First-principles data

| compound | case | method | remark | result |
|---|---|---|---|---|
| bare W(110) slab | reaction [C4H10O3Si]H* + Hf(NMe2)4 → [C4H10O3Si]Hf(NMe2)3* + HNMe2 (Hf(NMe2)4 = tetrakis(dimethylamido)hafnium) at a full inhibitor layer of butyltrihydroxysilane (bound by Si(nBu)(OH)3 → SiC4H11O3* + ½ H2; 5.4 per nm²), less one molecule per cell,, supercell area of 1.48 nm² | rev-vdW-DF2//r²SCAN+rVV10 | not checked against measurements; the reference layer relaxed to a lower form | saddle-point energy relative to the isolated reactants 0.99 eV; activation barrier from the adsorbed state 1.53 eV; final-state energy with products adsorbed, relative to reactants at infinite separation 0.61 eV; ΔE_rxn (separated reactants → separated products) 0.42 eV |
| bare Cu(110) | reaction C4H9S* → C4H8 + SH* at a full inhibitor layer of butanethiol (bound by BuSH → C4H9S* + ½ H2; 5.6 per nm²), 1.08 nm² cell | transition-state theory on rev-vdW-DF2//r²SCAN+rVV10 | r2SCAN+rVV10 missed its lab check on layers' densities and losses; other bonds change too; with estimated vibrations | Arrhenius activation energy for the forward reaction (250 °C) 1.50 eV; log10 k_fwd (k_fwd in s⁻¹) at 250 °C -0.9 |